film of trigonal titanium ditelluride (0001) on rhombohedral sodium bismuthate (0001) by r2SCAN+rVV10 with HSE06 band edges (remark: this method failed a lab check: a barrier's change between two metals on one substrate) -> Schottky barrier height for electrons 0.0243 eV, Schottky barrier height for holes 2.61 eV
monolayer PtTe2 on Mg(0001) by r2SCAN+rVV10 with HSE06 band edges (remark: this method failed a lab check: a barrier's change between two contacts, against spectra) -> Schottky barrier height for electrons 0.845 eV, Schottky barrier height for holes -0.194 eV
interface between tantalum(110) and β-gallia-type alumina(100) by r2SCAN+rVV10 with HSE06 band edges -> Schottky barrier height for electrons 2.12 eV
Rh(001) on In2O3(01−12) (corundum structure) by r2SCAN+rVV10 with HSE06 band edges -> Schottky barrier height for electrons 0.0412 eV
molybdenum disulfide monolayer/rhodium(100) interface by r2SCAN+rVV10 with HSE06 band edges (remark: this method failed a lab check: a barrier's change between two contacts, against spectra) -> Schottky barrier height for electrons 0.880 eV, Schottky barrier height for holes 1.20 eV
film of α-Ti3AlC2(0001) on cubic gallium arsenide (111)B by r2SCAN+rVV10 with HSE06 band edges (remark: this method failed a lab check: a barrier's change between two metals on one substrate) -> Schottky barrier height for electrons 0.746 eV, Schottky barrier height for holes 0.560 eV
Ir2Si/silicon(111) Schottky junction by r2SCAN with HSE06 band edges -> Schottky barrier height for electrons 0.804 eV, Schottky barrier height for holes 0.315 eV
Mo on BeTe(110) by r2SCAN with HSE06 band edges (remark: this method failed a lab check: a barrier's change between two contacts on one III–V crystal; this method failed a lab check: a barrier's change between two nitrides or other such compounds on Si or Ge) -> Schottky barrier height for electrons 1.45 eV, Schottky barrier height for holes 0.957 eV
film of cubic tantalum carbide (100) on hexagonal beryllium oxide (10-10), coincidence cell 2 by r2SCAN+rVV10 with HSE06 band edges (remark: this method failed a lab check: a barrier's change between two metals on one substrate) -> Schottky barrier height for electrons 4.66 eV, Schottky barrier height for holes 4.94 eV
film of tetragonal MnIr(112) on orthorhombic yttrium orthoaluminate (001) by r2SCAN+rVV10 with HSE06 band edges (remark: this method failed a lab check: a barrier's change between two metals on one substrate) -> Schottky barrier height for electrons 4.08 eV, Schottky barrier height for holes 3.28 eV
interface between niobium(110) and lithium tantalate (10−10) by r2SCAN+rVV10 with HSE06 band edges -> Schottky barrier height for electrons 0.829 eV
film of body-centered tetragonal indium(110) on rock-salt magnesium oxide (100), coincidence cell 2 by r2SCAN+rVV10 with HSE06 band edges (remark: this method failed a lab check: a barrier's change between two metals on one substrate) -> Schottky barrier height for electrons 3.74 eV, Schottky barrier height for holes 2.95 eV
osmium/In2AsP(001) Schottky junction by r2SCAN with HSE06 band edges (remark: this method failed a lab check: a barrier's change between two contacts on one III–V crystal; this method failed a lab check: a barrier's change between two nitrides or other such compounds on Si or Ge) -> Schottky barrier height for electrons -0.0205 eV, Schottky barrier height for holes 0.771 eV
interface between copper(111) and tin dioxide (100) by r2SCAN+rVV10 with HSE06 band edges -> Schottky barrier height for electrons -0.148 eV; vs measured: Cu on SnO2: Schottky barrier for electrons 0.47 eV (298 K, photoresponse)
Pm-3n V3Sn(110) on P21/c HfO2(10-1) by r2SCAN+rVV10 with HSE06 band edges (remark: this method failed a lab check: a barrier's change between two metals on one substrate) -> Schottky barrier height for electrons 1.43 eV, Schottky barrier height for holes 4.24 eV
film of bcc molybdenum(110) on orthorhombic AlGaN2(010) [wurtzite (10-10)], coincidence cell 3 by r2SCAN+rVV10 with HSE06 band edges (remark: this method failed a lab check: a barrier's change between two metals on one substrate) -> Schottky barrier height for electrons 1.94 eV, Schottky barrier height for holes 2.45 eV
film of cubic tantalum carbide (100) on tetragonal tin dioxide (100) by r2SCAN+rVV10 with HSE06 band edges (remark: this method failed a lab check: a barrier's change between two metals on one substrate) -> Schottky barrier height for electrons -0.524 eV, Schottky barrier height for holes 3.38 eV
Fm-3m TiN(100) on Fm-3m AgBr(100) by r2SCAN+rVV10 with HSE06 band edges (remark: this method failed a lab check: a barrier's change between two metals on one substrate) -> Schottky barrier height for electrons -0.250 eV, Schottky barrier height for holes 2.19 eV
WSi2 on SiGe(001) by r2SCAN with HSE06 band edges -> Schottky barrier height for electrons 0.670 eV, Schottky barrier height for holes 0.365 eV
monolayer MoS2 on HfSiS by r2SCAN+rVV10 with HSE06 band edges (remark: this method failed a lab check: a barrier's change between two contacts, against spectra) -> Schottky barrier height for electrons 0.677 eV, Schottky barrier height for holes 1.40 eV
film of body-centered tetragonal indium(101) on trigonal Hf2N2S(01-11) by r2SCAN+rVV10 with HSE06 band edges (remark: this method failed a lab check: a barrier's change between two metals on one substrate) -> Schottky barrier height for electrons 0.268 eV, Schottky barrier height for holes 1.48 eV
hafnium carbide/Ga2AsSb(110) Schottky junction by r2SCAN with HSE06 band edges (remark: this method failed a lab check: a barrier's change between two contacts on one III–V crystal; this method failed a lab check: a barrier's change between two nitrides or other such compounds on Si or Ge) -> Schottky barrier height for electrons -0.106 eV, Schottky barrier height for holes 0.517 eV
film of cubic iridium(110) on rhombohedral SrNiF6(11-20) by r2SCAN+rVV10 with HSE06 band edges (remark: this method failed a lab check: a barrier's change between two metals on one substrate) -> Schottky barrier height for electrons 0.526 eV, Schottky barrier height for holes 3.31 eV
film of tetragonal zirconium trialuminide (001) on cubic calcium sulfide (100) by r2SCAN+rVV10 with HSE06 band edges (remark: this method failed a lab check: a barrier's change between two metals on one substrate) -> Schottky barrier height for electrons 0.954 eV, Schottky barrier height for holes 2.44 eV